DFT results

[LAK on r2SCAN geometries] amorphous form of InGaZnO4, In atom (bonded to 5 O; to 6 O without the defect; 2.32 Å from the defect) at an O vacancy (charge 0; the missing O was bonded to 3 In and 1 Ga; nearest metals Ga at 1.8 Å, In at 2.0 Å, In at 2.3 Å, In at 2.6 Å and Ga at 3.6 Å) (remark: such values missed their lab check, which had only other elements; a learned potential made the glass; it may ionize in a larger cell): ¹¹⁵In NQCC (C_Q) = 256 MHz